First-principles data

formula & system & theory & remark & outward kinetic energy left to the S once it has escaped (estimated after a recoil of 6.231 eV) [eV] & outward kinetic energy left to the S once it has escaped (estimated after a recoil of 6.8 eV) [eV] \\
\hline
initially bare Mo(110), then modified (added S: 14.3 per nm²) & recoil ejection of S from the surface, kick along the outward normal to the S atom, which has 1 S-Mo bond to the surface and is outermost, 0.84 nm² cell at 0 K & r2SCAN molecular dynamics & not checked against measurements & 0.12 & 0.97 \\